DFT results

r2SCAN meta-GGA run on W-for-Al substitution at the Σ5 (310)[001] STGB of θ-CuAl₂, substituting on the most compressed Al site, one solute atom per 0.91 nm² (remark: not checked against measurements) finished: E_seg relative to a substitutional site in bulk CuAl₂ (negative if bound) = 0.39 eV
r2SCAN meta-GGA run on Al substituting for Cu at the coincidence interface of Al-terminated θ-CuAl2(001) with Ta-terminated WC-type TaN(0001), substituting for Cu 3.2 Å from the interface plane, one antisite atom per 1.08 nm², matched at 3:15 surface cells, rotated by 15°, TaN strained by 0.1% and -3.7% (remark: not checked against measurements; an idealized interface, with no sites tried inside the TaN; the antisite atom relaxes over 1 Å off that site) finished: E_seg relative to a substitutional site in bulk CuAl₂ (negative if bound) = 0.07 eV